Simulation summary

* monoclinic Sr$_{2}$Ge$_{3}$O$_{8}$ (C2/m), interstitial Sr (Sr$_\text{i}$), at the chemical potential limit most favorable to the defect: r2SCAN with HSE06 band edges (remark: further charges may be stable) formation energy at the VBM for charge state +2 -1.30 eV
* trigonal KHgCrCl$_{6}$ (P$\bar{3}$1c): r2SCAN+U+rVV10 mercury electric field gradient (V$_{zz}$) 6.29 ×10²¹ V/m², EFG asymmetry parameter η at the Hg site 0.01